Simulation summary

With r²SCAN, we obtain for CsCl-type NiAl(110) under a thin melt-quenched SiOCH layer (layer of 61 atoms per nm², mean of 2 samples, 93 Å² surface cell) (remark: a learned potential made the layer) a d(Al–C), mean over bonds between added atoms and substrate of 2.16 Å, a d(Al–O), mean over bonds between added atoms and substrate of 1.84 Å, a d(Al–Si), mean over bonds between added atoms and substrate of 2.69 Å, a d(Ni–C), mean over bonds between added atoms and substrate of 2.17 Å and a d(Ni–H), mean over bonds between added atoms and substrate of 1.65 Å.
With r²SCAN, we obtain for CsCl-type NiAl(110) with one adsorbed C atom per cell (93 Å² surface cell) a d(Al–C), mean over bonds between added atoms and substrate of 2.13 Å and a d(Ni–C), mean over bonds between added atoms and substrate of 1.81 Å.
With r²SCAN, we obtain for annealed C adlayer on CsCl-type IrAl(110), randomly deposited, areal density 7.9 atoms/nm² (mean of 2 samples, 101 Å² surface cell) a d(Al–C), mean over bonds between added atoms and substrate of 2.04 Å and a d(Ir–C), mean over bonds between added atoms and substrate of 2.12 Å.
Calculations on D513 Cu2Al3(11-20) with one adsorbed C atom per cell (142 Å² surface cell) with r²SCAN yield a d(Al–C), mean over bonds between added atoms and substrate of 2.04 Å and a d(Cu–C), mean over bonds between added atoms and substrate of 2.02 Å.